Computed values

Calculations on trigonal Cd<sub>3</sub>ZnSeTe<sub>3</sub> [P3m1, no. 156] with HSE06 yield a calculated lowest direct bandgap of 1.270 eV and a directional harmonic mean hole mass ⟨1/m<sub>h</sub>*⟩⁻¹ of 0.287 mₑ.